We ran HSE12s on a neutral Mg vacancy in MgPd5Zn2 in I4/mmm (32-atom cell) and found that its density of states N(E) averaged over approximately E_F ± 0.4 eV is 0.185 states/eV per atom.
When Ag_Ni (site 3 of 4) in Co₄Ni₂Cu in P3m1, no. 156 (25% Ag) is calculated with hybrid DFT (HSE06) (remark: doubtful: the cell isn't fully relaxed), the density of states N(E) averaged over approximately E_F ± 0.4 eV is 0.266 states/eV per atom, the spin polarization near the Fermi level is -14.73 %, the M_tot per cell is 19.42 μB and the largest local spin magnetic moment μ_spin is 2.235 μB.